Computed values

PBEsol on HSE06 geometries gives molybdenum on the titanium site in tetragonal strontium titanate (defect charge +1, electron spin 1/2, point symmetry ~C1) (remark: some of the distortion may be the host's own) a net spin on all the Mo atoms of 0.47 electrons, a net spin on all the O atoms of 0.19 electrons, a net spin on all the Sr atoms of 0.02 electrons and a net spin on all the Ti atoms of 0.33 electrons.
r2SCAN on HSE06 geometries gives molybdenum on the zinc site in zinc oxide (ZnO) (charge state +2, S = 1, approximately C_3v symmetry) a net spin on all the Mo atoms of 1.59 electrons, a net spin on all the O atoms of 0.34 electrons and a net spin on all the Zn atoms of 0.07 electrons.